Simulation summary

AM05 predicts that Ni2In-type CaF₂ [P6₃/mmc] (remark: doubtful: it includes the strain energy of another functional's geometry) has a formation enthalpy of -3.67 eV atom⁻¹. Measurements on CaF2 (Fm-3m) find a formation enthalpy of -1228 kJ/mol (298 K). N12 gives Li2BaSrSb2 [P-3m1] a formation enthalpy of -0.77 eV atom⁻¹. MS2 gives the vanadium gold aluminum carbide V₄AuAlC₂ [P-6m2] (remark: doubtful: it includes the strain energy of another functional's geometry) a formation enthalpy of -0.45 eV atom⁻¹. DFT-r2SCAN gives the tantalum ruthenium vanadium nitride Ta₂RuV₂N₅ [P3m1] a formation enthalpy of -0.84 eV atom⁻¹.